Simulation summary

crystal & case & functional & longest Ti-N bond length in the adsorbate [Å] & longest C-N bond length in the adsorbate [Å] & longest Ti-C bond length in the adsorbate [Å] & C–C bond length in the adsorbate [Å] \\
\hline
Ti(N(CH3)2)3Cp adsorbed on Si-terminated C54-TiSi2(111) precovered with 3.3 N(CH3)2 per nm² & 1.82 nm² cell & rev-vdW-DF2 & 1.95 & 1.46 & 2.44 & 1.42 \\